Simulation summary

Crystal & Symmetry & System & Functional & Remark & Result \\
\hline
Cs3KH4O4 & P1, #1 & - & DFT-HSE06 & - & theoretical E_gap 5.4 eV \\
Li3CoNi5Ge3 & Imm2, #44 & - & DFT-r2SCAN & - & volume per atom 11 Å3/atom \\
ScAgSe2 & P3m1, #156 & - & DFT-PBEsol & - & harmonic average of the effective mass of holes over crystal directions 0.306 mₑ; modulus of rigidity (Hill average) 16.96 GPa; E_Hill 46.98 GPa; single-crystal elastic constant C11 93.35 GPa; single-crystal elastic constant C12 46.98 GPa \\
InGa5Te3Se3 & Cm, #8 & +1% [010] uniaxial strain & PET-OMAD-S+D3(BJ) (machine-learned potential) & - & softest optical mode frequency at q = 0 (negative if unstable) 37.05 cm^-1 \\
KNaTeBr4Cl2 & C2, #5 & - & DFT-r2SCAN & without LO-TO splitting & maximum zone-center phonon frequency (no LO-TO splitting) 246 cm^-1 \\
Mg2YPd3 & P4/mmm, #123 & - & r2SCAN+SOC & - & volume per atom 18 Å3/atom \\
Nb4PdAg & Cmmm, #65 & same cell size and shape as Zr4PdAg & MACE-MPA-0 (machine-learned potential) & without LO-TO splitting & maximum zone-center phonon frequency (no LO-TO splitting) 103 cm^-1 \\
AlSn3C3N & Pm, #6 & - & WC & - & theoretical E_gap 0.9 eV \\
InGa3Sb4 & Cm & - & r2SCAN+D4+SOC & doubtful: it includes the strain energy of another functional's geometry & E_form -0.2 eV atom⁻¹ \\
InGaPAs & Pmm2 & -3.6% uniaxial strain along [001] & PBEsol on HSE06 bands+SOC & - & directionally averaged electron mobility at 300 K 3999 cm²/Vs; electron mobility parallel to the applied stress at 300 K 4273 cm²/Vs; electron mobility μ_e at 300 K averaged over directions normal to the stress axis 3862 cm²/Vs; directionally averaged hole mobility at 300 K 300.1 cm²/Vs; 300 K mobility of holes in the loading direction 267.5 cm²/Vs; mean transverse hole mobility μ_h (⊥ loading axis, T = 300 K) 316.4 cm²/Vs \\
ZrVGe & I4/mmm, #139 & - & DFT-r2SCAN & - & E_form -0.7 eV atom⁻¹ \\
Ag3BiS4 & I-42m, #121 & - & BEEF-vdW & - & N(E) within ~0.2 eV of E_F 0.557 states/eV per atom \\
Ba2Ag2SeTeBr2 & P4mm & - & DFT-HSE06 & without LO-TO splitting & maximum zone-center phonon frequency (no LO-TO splitting) 150 cm^-1 \\
KCaI2Br & P1, #1 & +3% (001) biaxial strain & DFT-HSE06 & - & theoretical direct gap E_g,dir 4.886 eV \\
Tl2ZnF4 & I4/mmm, #139 & - & DFT (LDA) & doubtful: it includes the strain energy of another functional's geometry & E_form -2.1 eV atom⁻¹ \\
SrCa2SnO & P4/mmm & - & LC-ωPBE & - & volume per atom 24 Å3/atom \\